First-principles data

- BaAu2P4 (Fddd, No. 70), -1% biaxial strain in the (010) plane: DFT-LDA (remark: doubtful: the gap is so narrow that the bands may be crossed or inverted) theoretical smallest direct gap 0.536 eV
- Mg2Cd3SeTe4 (R3m, No. 160), +2.4% biaxial strain in the (10-10) plane, other dimensions held: r²SCAN+rVV10 energy relative to the unstrained cell 10.82 meV/atom, mean in-plane stress, positive in tension 2.100 GPa
- MgRh2CuB (P4/mmm): DFT (PBEsol) phonon-limited resistivity at 300 K 21.1 μΩ cm
- Sr2LuAgF8 (I4/mmm, No. 139): DD-RSH-CAM theoretical band gap 9.02 eV
- Nb3AlC (Pm-3m, No. 221): DFT (PBEsol) volume 15.5 Å³/atom
- CaMn2As2 (P-3m1), +3% biaxial strain in the (0001) plane, other dimensions held: HSE06 hybrid DFT (remark: not the ground state) lowest optical phonon at the zone centre (negative if imaginary) 88.78 cm⁻¹
- ordered InAs0.75P0.25 (Cm, No. 8): BEEF-vdW volume 29.4 Å³/atom
- Ga2Al2N3P (P3m1, No. 156), -0.8% biaxial strain in the (0001) plane: DFT (PBEsol) (remark: without LO-TO splitting) top optical phonon 716 cm-1
- zinc orthostannate (I-42m, No. 121): DFT (PBEsol) energy of formation -1.38 eV/atom
- InTeS (Cmcm, No. 63), at 4.5 GPa: PBEsol+D3(BJ) (remark: doubtful: the result may owe much to the strain of another method's geometry) density of states within about 0.2 eV of the Fermi level 0.196 states/eV per atom
- MgAgCl3 (R-3, No. 148), +1.5% biaxial strain in the (0001) plane: r²SCAN+D3(BJ)-ATM volume 22.2 Å³/atom
- HfTiGa2Sb2 (Imma): r2SCAN meta-GGA density 8.295 g/cm³, mean distance to the nearest neighbour 2.778 Å, lattice constant a 5.409 Å, lattice constant b 5.423 Å, lattice constant c 16.63 Å, mean distance from Ti to its 9 nearest neighbours 2.888 Å
- In2B2AsP3 (P3m1, No. 156): rev-vdW-DF2 volume 18.1 Å³/atom
- SrGa2Bi (P4/mmm), on the lattice of SrSn2Bi: r2SCAN meta-GGA (remark: without LO-TO splitting) top optical phonon 123 cm-1
- ordered Al0.5Sc0.5N (C2/m, No. 12), -1.5% biaxial strain in the (100) plane: r2SCAN meta-GGA volume 9.7 Å³/atom
- MgAgS2O6 (C2/m, No. 12): DFT (PBEsol) volume 13.2 Å³/atom